| Compound | Symmetry | System | Functional | Remark | Result |
|---|---|---|---|---|---|
| polar orthorhombic (Pca21) HfO2 with Ti on 12.5% of the cation sites | - | stress-free, one quasi-random Hf28Ti4O64 cell, uniform polarization reversal with the polar and spacer layers swapping roles | HSE06 on r²SCAN+rVV10 geometries | - | calculated band gap (at the transition state) 5.02 eV |
| Cl_O defect in a-In-Ga-Zn-O with a cation ratio of In:Ga:Zn = 1:3:2 | - | original O-site coordination: 1 Ga + 2 In at 1.85, 2.09 and 2.09 Å, respectively | hybrid DFT (HSE06) | a learned potential made the glass; not checked against measurements; one site in one model | reaction energy of filling the O vacancy (negative if favourable) (from ½Cl2, charge 0 when empty and +1 when filled, Fermi level at the conduction band minimum) -0.78 eV; reaction energy of filling the O vacancy (negative if favourable) (from ½Cl2, charge +2 when empty and +1 when filled, Fermi level at the conduction band minimum) -0.99 eV |
| Langmuir–Hinshelwood step NH3* + O* → NH2* + OH* on the (0001) surface of Ru precovered with 7.9 O per nm² | - | simulation cell of 1.02 nm² in the surface plane | r²SCAN+rVV10//rev-vdW-DF2 | the same calculation in rev-vdW-DF2 missed its lab check on clean surfaces' barriers; no saddle was found on the path | energy of the proposed path's top above the separately adsorbed products 0.54 eV; energy of the proposed path's top less that on the clean surface, both relative to the gas 0.68 eV |
| amorphous InGaZnO4 (cooled at 3 K/ps) | - | O atom (bonded to 1 In and 2 Ga at 1.86 to 2.27 Å), defect-free, quenched sample 1 | LAK on r²SCAN geometries | such values missed their lab check; a learned potential made the glass | quadrupole coupling C_Q of ¹⁷O 5.60 MHz |
| amorphous 5:1:6 indium-gallium-zinc oxide | - | O atom (neighbours Zn at 2.00 Å (which has 3 O), In at 2.11 Å (5 O), Zn at 2.17 Å (5 O), In at 2.31 Å (6 O); 2.94 Å from the defect) at an O vacancy (charge +1; the missing O was bonded to 4 Zn; nearest metals Zn at 1.8 Å, Zn at 1.8 Å, Zn at 1.9 Å, Zn at 2.1 Å and Ga at 3.4 Å) | HSE06 on r²SCAN geometries | not checked against measurements; a learned potential made the glass; it may ionize in a larger cell; this form is never the stable one in HSE06 | isotropic ¹⁷O hyperfine coupling -40.8 MHz; principal ¹⁷O hyperfine value (smallest in size) -34.1 MHz; principal ¹⁷O hyperfine value (middle in size) -34.2 MHz; principal ¹⁷O hyperfine value (largest in size) -54.2 MHz |
| clean Al(100) surface after uptake of 6.3 H atoms/nm² | - | reaction 1/2 H2(g) → H(surface), lateral cell area of 1.27 nm² | RPBE//r²SCAN+rVV10 | r2SCAN+rVV10 missed its lab check | mean reaction energy (from zero up to this coverage) 0.15 eV; mean reaction energy (from 3.1 per nm² up to this coverage) 0.15 eV |
| fluorinated hexagonal La2O3(0001), with 15.0 F per nm² | - | surface O atom (bonded to 3 La; 2.8 Å below the surface's top heavy atom; one of 2 alike) | r²SCAN ΔSCF on r²SCAN+rVV10 geometries | its lab check passed, but had no case like this; one of several forms of this termination; the surface is metastable, as it has a lower form; the substrate's O line converged slowly; a little less sure, as it converged slowly | core-level O 1s binding-energy shift (relative to the substrate's own line) -0.33 eV; final-state (screening) part of the O 1s shift (relative to the substrate's own line) 0.13 eV |
| gas-phase dissociative electron attachment e⁻ + aniline → Ph + NH2⁻ | - | - | r²SCAN-D4//ωB97X-D3(BJ) | not checked against measurements | thermochemical threshold energy at 0 K 3.64 eV |
| NiSi | Pnma, no. 62 | In-for-Si substitution | PBEsol on r²SCAN geometries | not checked against measurements | solution energy (against bulk In and bulk Si) 1.49 eV |
| methyl-functionalized amorphous SiO2 (model of SiOCH) with 2.8 Si-CH3/nm² and 1.4 OH/nm² | - | reaction O-[C4H12NSi]* + Ru(EtCp)(NC4H4) → O-Ru(NC4H4)* + [C4H12NSi]EtCp (Ru(EtCp)(NC4H4) = (ethylcyclopentadienyl)(pyrrolyl)ruthenium) at a full inhibitor layer of bis(dimethylamino)dimethylsilane (bound by SiMe2(NMe2)2 + H* → SiC4H12N* + C2H7N; 0.7 per nm²), surface cell area 1.45 nm², p = 10 Pa | transition-state theory on HSE06-D3(BJ)//r²SCAN+rVV10 | not checked against measurements; a higher saddle may lie on the way; no saddle was found; one patch of a glass that a learned potential made; the products lie above the transition state; the slab may have a lower form; with estimated vibrations | log10 of the net rate per site in s⁻¹, ignoring competing reactions (150 °C) -41.8; log10 of the net rate per site in s⁻¹, ignoring competing reactions (250 °C) -32.9; log10 of the net rate per site in s⁻¹, ignoring competing reactions (350 °C) -27.0 |
| gaseous CH2CHO | - | name: vinoxy radical | ωB97M-V//ωB97X-D3(BJ) | - | change in the cation's energy on relaxing from the neutral's geometry (the cation is rearranged) -1.20 eV; change in the anion's energy on relaxing from the neutral's geometry -0.15 eV |
| gas-phase reaction Mo(NtBu)2(NH2)2 → Mo(NtBu)2(NH2) + NH2 | - | - | CCSD(T)//PBE0-D3(BJ) | not checked against measurements | bond dissociation enthalpy at 298 K 348.9 kJ/mol |
| elementary step Ti(NH)Br3* → Ti(NH)Br2* + Br* at the N/Ti-terminated (100) surface of TiN | - | - | rev-vdW-DF2 | - | Ti-Br distance in the transition state (breaking bond) 3.96 Å; magnitude of the transition state's imaginary frequency (rigid slab) 29 cm-1; net Bader charge on the adsorbate in the transition state -1.04 e; zero-point correction to the forward barrier -0.01 eV |
| SiCl3 adsorbed on Co/Si-terminated CoSi(100) | - | - | rev-vdW-DF2 | - | shortest bond from adsorbate Cl to surface Co 2.38 Å; shortest bond from adsorbate Si to surface Co 2.22 Å; longest Cl-Si bond length within the adsorbate 2.28 Å |
| beta-Si3N4 | P63/m | Al on Si's site next to interstitial H, charge 0, C1 symmetry, atom: the defect's H, with 1 N as neighbours | DFT (r2SCAN) | - | on-site force constant (stiffest axis, with all other atoms held) 25.3 eV/Å²; on-site force constant (middle axis, with all other atoms held) 6.74 eV/Å²; on-site force constant (softest axis, with all other atoms held) 5.36 eV/Å²; harmonic zero-point energy with H less that with D 92 meV |
| monoclinic ZrO2 | P21/c, no. 14 | Ir-for-Zr substitution, charge state -1 | DFT (r2SCAN) | - | Bader charge of Zr (one atom 3.9 Å from the defect's centre) 2.63 e; Bader charge of O (one atom 5.4 Å from the defect's centre) -1.29 e; Bader charge of O (one atom 5.5 Å from the defect's centre) -1.31 e |
| diamond-cubic Ge | Fd-3m, no. 227 | substitutional In impurity | DD-RSH-CAM | - | distance from the In atom to its nearest neighbour, Ge (charge 0) 2.54 Å; displacement of the In atom from the lattice site (charge 0) 0.01 Å |
| single gas-phase pair of neutral As and Ag atoms | - | vs. Ecm, classical scattering on the repulsive part of V(r), lowest state found | scalar-relativistic ωB97M-V | not checked against measurements | momentum-transfer cross section (at 100 eV) 4.48 Å²; momentum-transfer cross section (at 300 eV) 2.91 Å²; momentum-transfer cross section (at 1000 eV) 1.60 Å²; momentum-transfer cross section (at 3000 eV) 0.841 Å² |
| (2×1)-reconstructed Si(100) carrying one Cl on every dimer atom | - | etch step Cl(g) → Cl (on its neighbour Si), with the surface's Ge-Si (the named bond) parted (the first reaction of Cl• near the Ge-Si dimer bond of (*Si)2(*SiCl)GeCl; Ge in place of the reacting Si atom), lateral cell area of 1.18 nm² | rev-vdW-DF2//r²SCAN+rVV10 | r2SCAN+rVV10 missed its lab check on barriers; another bond may react more easily; its electronic state is in doubt; semilocal DFT tends to lower or remove radicals' barriers; the etchant has already bound at the start; the path was followed in a higher electronic state; the saddle covers only part of the step; the saddle may be that of another motion | reverse barrier 0.45 eV |
| Mo(CH3)F5 + H → MoF5 + CH4 reaction with all species adsorbed on Mo(111) | - | - | optB88-vdW//rev-vdW-DF2 | the same calculation in rev-vdW-DF2 missed its lab check; a much lower path may exist; further bonds break past the saddle | activation barrier from the separately adsorbed reactants 1.10 eV |
| monoclinic HfO2 | - | Au-for-Hf substitution, total magnetization (μB): 1 for q = 0, 0 for q = -1 | DD-r²SCAN | one charge is never the lowest (negative U); the host also self-traps holes; such barriers missed their lab check, and real ones can be far lower | Marcus capture barrier (hole capture at charge -1) 0.01 eV |
| gaseous VCl3(SH)⁻ | - | triplet, anion of: trichloro(sulfanyl)vanadium | ωB97X-D3(BJ) | - | Hirshfeld charge on the V atom 0.20 e; Hirshfeld charge on each Cl atom -0.31 e; Hirshfeld charge on the sulfanyl ligand -0.26 e; Hirshfeld spin population on the V atom 1.83; Hirshfeld spin population on each Cl atom 0.04; Hirshfeld spin population on the sulfanyl ligand 0.03 |
| alpha-Al2O3 | R-3c | interstitial O, in its lowest form at each charge | DD-r²SCAN | not checked against measurements | transition level above valence band (+1/0) 2.14 eV; pressure coefficient of the transition level's height above the valence band (+1/0) -14 meV/GPa; pressure coefficient of the transition level's depth below the conduction band (+1/0) 64 meV/GPa |
| amorphous HfO2 between TaN(001) electrodes with 4.8 more O per nm² | - | O atom (bonded to 2 Hf at 2.01 to 2.10 Å and 1 Ta at 2.38 Å; 1.8 Å from the defect's centre; 2.2 Å into the amorphous HfO2 from the electrode's outer plane) at an O vacancy (3.8 Å into the amorphous HfO2 from the electrode's outer plane) in a stack | r²SCAN ΔSCF | atoms' shifts narrowly missed their lab check; one small model of the interface; the stack has a lower, rebuilt form; the oxide's binding energies are probably too high | core-level O 1s binding energy (from the Fermi level, calibrated to one measured line) 531.04 eV |
| bare Cu(111) | - | reaction RuO4 → RuO3* + O* at a full inhibitor layer of (dimethylamino)dimethyl(octyl)silane (bound by SiMe2(nOct)(NMe2) → SiC12H28N* + ½ H2; 1.3 per nm²), 1.48 nm² cell | r²SCAN+rVV10 | - | reacting Ru-O distance at the transition state 2.54 Å; reacting Ru-Cu distance at the transition state 2.52 Å; reacting O-Cu distance at the transition state 1.87 Å |
| near-interface hydrogen interstitial in HfO2/SiO2/strained Si0.75Ge0.25(001) (lattice-matched in plane to Si) | - | 0.4 Å into Si0.75Ge0.25 from its (001) underside (interface 4, with SiO2), Si coordination 2 at defect charge +1 and 1 at defect charge -1 | hybrid DFT (HSE06) | one site in one model; a metastable level; this method missed its lab check | transition level above valence band of Si0.75Ge0.25 (+1/0) 0.72 eV; transition level below conduction band of Si0.75Ge0.25 (+1/0) 0.19 eV; transition level above valence band of amorphous HfO2 (+1/0) 4.22 eV; transition level below conduction band of amorphous HfO2 (+1/0) 1.33 eV; transition level above valence band of amorphous SiO2 (+1/0) 4.79 eV; transition level below conduction band of amorphous SiO2 (+1/0) 2.68 eV |
| perovskite-type BaZrO3 | - | C2/c film in (110) orientation, strained 0% along both in-plane directions | r²SCAN+rVV10 | not checked against measurements; its symmetry isn't settled | mean bond length of Ba 2.961 Å; shortest bond of Ba 2.901 Å; effective coordination number of Ba 11.9; largest displacement of Ba from its ideal site 0.00 Å; mean bond length of Zr 2.098 Å; shortest bond of Zr 2.098 Å |
| GaN | P63mc | threading edge (a-type) dislocation, Burgers vector 1/3⟨11-20⟩, line along [0001], glide plane (1-100), core structure: 5/7 ring, dipole array with cores 17 Å apart | HSE06 on r²SCAN geometries | not checked against measurements | line energy (core and elastic parts) 2.322 eV/Å |
| surface reaction Me-amd(ads) + NH3(ads) → HMe-amd(ads) + NH2(ads) on Rh(111) | - | HMe-amd: N,N'-dimethylacetamidine, Me-amd: N,N'-dimethylacetamidinate | harmonic transition-state theory on RPBE//rev-vdW-DF2 | - | log10 of the forward rate constant in s⁻¹ (200 °C, per site at unit coverages) -0.3; log10 of the forward rate constant in s⁻¹ (300 °C, per site at unit coverages) 1.6; log10 of the forward rate constant in s⁻¹ (400 °C, per site at unit coverages) 2.8; log10 of the backward rate constant in s⁻¹ (300 °C, per site at unit coverages) 9.9 |
| reaction W((CH3)3CN)* → W(CH3C(CH2)(CH3)N)* + H* on W(110) | - | - | harmonic transition-state theory on optB88-vdW//rev-vdW-DF2 | the same calculation in rev-vdW-DF2 missed its lab check on barriers; a bond is so stretched that an adsorbate may be little more than its pieces; a ligand is bound by another atom than usual; the barrier may be far too high, as the path may not begin at the reactant's lowest pose | log10 of the forward rate constant in s⁻¹ (200 °C) 0.0; log10 of the forward rate constant in s⁻¹ (300 °C) 2.2; log10 of the forward rate constant in s⁻¹ (400 °C) 3.9 |
| periclase (MgO) | - | S-for-O substitution, most stable geometry for each charge state | hybrid DFT (HSE06) | the supercell may bias an open shell's anisotropy; not checked against measurements | slope of the formation energy with tensile biaxial strain in the (001) plane (charge +1, Fermi level at the valence band top, minimum over orientations) -230 meV/%; slope of the formation energy with tensile biaxial strain in the (001) plane (charge +1, Fermi level at the valence band top, maximum over orientations) -227 meV/%; slope of the formation energy with tensile strain under uniaxial stress along [110] (charge +1, Fermi level at the valence band top, minimum over orientations) -158 meV/%; slope of the formation energy with tensile strain under uniaxial stress along [110] (charge +1, Fermi level at the valence band top, maximum over orientations) -59 meV/% |
| MoO2Cl2 adsorbed on bare rutile SnO2(110) | - | coverage 0.78 per nm², intact | ωB97M-V//r²SCAN+rVV10 | not checked against measurements; partly dissociated, with a bond stretched by over 18%; depends on the slab's thickness; at best metastable, as a reacted form is lower in r2SCAN+rVV10; a bond of the surface opens | adsorption energy (negative if bound) -2.03 eV |